Calculated properties

According to Boltzmann equation in r²SCAN, with Ga's mass set to 27, GaCr(BO3)2 [R-3] (temperature: 300, grain: 20, mass of: Ga, mass: 27.0) (remark: without scattering by spins) has a κ<sub>l</sub>,avg (300 K, BTE, r2SCAN, mass of one element modified) of 32.90 W/mK, a maximum directional κ<sub>L</sub> at room temperature from the r2SCAN phonon Boltzmann transport equation with one element's mass modified of 34.32 W/mK, a r2SCAN BTE phonon thermal conductivity κ<sub>ph</sub> in the direction of poorest heat conduction at room temperature, with one element assigned a different mass of 30.04 W/mK, a κ<sub>L</sub>,max/κ<sub>L</sub>,min at room temperature (r²SCAN, BTE, mass of one element modified) of 1.14, a r2SCAN BTE isotope-pure κ<sub>ph</sub> at room temperature, averaged over directions, with one element assigned a different mass of 33.52 W/mK and a κ<sub>L</sub> along a at room temperature (BTE, r2SCAN, one element's mass modified) of 34.32 W/mK.
At the HSE06 hybrid DFT level, B<sub>2</sub>O<sub>3</sub>-II shows a computed band gap E<sub>g</sub> of 10.64 eV. Experiment gives B2O3 (amorphous) an optical gap of 7.2 eV (UV absorption edge).
According to r2SCAN meta-GGA, ordered Ge<sub>0.5</sub>Si<sub>0.5</sub>Te [R3m] has a volumetric mass density of 5.51 g/cm3, a decomposition energy ΔE<sub>d</sub> (compound minus competing phases) of 215 meV per atom and a cohesive energy of the solid of 3.15 eV atom⁻¹.
At the r²SCAN+rVV10 level, YBiSe<sub>2</sub> [R-3m] shows a volumetric mass density of 6.15 g/cm3, a decomposition energy ΔE<sub>d</sub> (compound minus competing phases) of 175 meV per atom, a cohesive energy of the solid of 4.36 eV atom⁻¹ and a DOS at E<sub>F</sub> of 0.18 per eV per atom.
At the rev-vdW-DF2 level, Y<sub>2</sub>Te<sub>7</sub> [Cmcm] shows an enthalpy of formation of -0.83 eV atom⁻¹.
According to r2SCAN meta-GGA, SmNi2B2C [I4/mmm, no. 139] has a lowest principal value of ρ<sub>e</sub>-ph at room temperature from the r2SCAN functional of 17.81 μΩ·cm, a resistivity anisotropy ρ<sub>max</sub>/ρ<sub>min</sub> (r2SCAN) of 1.89, a ρ<sub>ph</sub>(77 K) from Ziman's formula with r2SCAN of 2.52 μΩ·cm, a phonon-limited temperature coefficient of resistivity α (300 K) of 0.417 % per K, a τ<sub>Drude</sub> (300 K, r2SCAN) of 10.5 fs and a r2SCAN plasma frequency of 4.70 eV.
At the r²SCAN+rVV10 level, ordered Mg<sub>3</sub>As<sub>1.5</sub>P<sub>0.5</sub> [P-3m1] shows a volumetric mass density of 3.24 g/cm3, a decomposition energy ΔE<sub>d</sub> (compound minus competing phases) of 25 meV per atom and a cohesive energy of the solid of 3.13 eV atom⁻¹.
At the r2SCAN meta-GGA level, ZrOsTe [F-43m] shows a volumetric mass density of 10.73 g/cm3, a decomposition energy ΔE<sub>d</sub> (compound minus competing phases) of 196 meV per atom and a cohesive energy of the solid of 5.91 eV atom⁻¹.